We ran hybrid DFT (HSE06) on a vanadium atom occupying a Zr lattice site in S4SnZr (P21, #4) (1 of 4 replaced) and found that its calculated widest DOS gap near the Fermi level E_F is 1.170 eV, its calculated gap between the highest occupied and lowest unoccupied levels is 1.170 eV, its net spin magnetization integrated over the cell is 1 Bohr magnetons and its largest atomic spin magnetic moment is 1.212 Bohr magnetons.
When AlAs2Ga2P (Imm2, #44) is calculated with DFT (PBEsol), the hole eff. mass (directional harmonic avg.) is 0.176 m₀, the VRH shear modulus G is 44.41 GPa, the E_VRH is 111.3 GPa, the ν_H is 0.253 and the empirically predicted hardness H_V is 6.706 GPa.
When the neutral Ge self-interstitial in GeS4SeSn4 (Cm, #8) (30 atoms per supercell) is calculated with OFR2, the calculated gap between the highest occupied and lowest unoccupied levels is 0.000 eV.
We ran rev-vdW-DF2 on Pd3V13 (Amm2, #38) and found that its near-Fermi-level density of states (DOS, window half-width ≈ 0.4 eV) is 1.064 states/eV per atom.
When the (10-10) surface of MgZn2O3 (P-3m1) (5.2 Å film) is calculated with DFT (LDA) (remark: doubtful: it includes the strain energy of another functional's geometry), the surface formation energy is 2.8 J m-2.
We ran hybrid DFT (HSE06) on Ag2BaSe2SiTe2 (C2, #5) and found that its calculated lowest direct band-gap energy E_dir is 1.219 eV and its hole eff. mass (directional harmonic avg.) is 0.359 m₀.
We ran MACE-MPA-0 (machine-learned potential) on Ni2Sn3 (0001) (R-3c, #167) (d_slab = 10.9 Å) and found that its surface formation energy is 1.0 J m-2.
When Bi2F2OSr2Ti2 (100) (I4/mmm, #139) (d_slab = 8.1 Å) is calculated with DFT (r2SCAN), the surface formation energy is 0.9 J m-2.
When BaCaPt (P4/nmm, #129) is calculated with DFT (PBEsol), the single-crystal elastic constant C44 is 11.55 GPa, the ν_H is 0.345, the aggregate compressional wave velocity V_P is 2.840 km/s, the transverse sound velocity v_t of the polycrystalline aggregate is 1.381 km/s and the elastic-constant Debye temperature T_D is 148.9 K.
We ran HISS on a vanadium atom occupying a Nb lattice site in NbPdSi (Pnma, #62) (25% V-doped) and found that its near-Fermi-level density of states (DOS, window half-width ≈ 0.4 eV) is 0.371 states/eV per atom.
We ran MACE-MPA-0 (machine-learned potential) on Al2GeLa8 (C2/m, #12) and found that its cell volume per atom is 31 Å3/atom.
When a neutral O vacancy in Sr2Zn2Sb2O (P63/mmc) (42-atom cell, from the pure elements) is calculated with MACE-MPA-0 (machine-learned potential), the E_f is 3.9 eV.
When a two-dimensional structure of Bi2In2Sb2Te9 is calculated with hybrid DFT (HSE06), the electron affinity is 4.7 eV.
We ran DFT (r2SCAN) on InN2Zr (P4/nmm, #129) and found that its unit-cell parameter a is 3.233 Å, its cell parameter along the c axis is 9.487 Å, its theoretical density is 7.837 g/cc, its average distance from each atom to its closest neighbor is 2.288 Å and its average nearest-neighbor distance around Zr (CN = 6) is 2.321 Å.
We ran MS1 on the (100) facet of LiO3 (lithium ozonide) (Imm2, #44) (d_slab = 8.2 Å) (remark: doubtful: it includes the strain energy of another functional's geometry) and found that its surface formation energy is 0.3 J m-2.
When HfN4NbZr2 (R3m, #160) is calculated with DFT (PBEsol), the frequency of the lowest Γ-point optical mode (negative values denote imaginary frequencies) is 108.0 1/cm.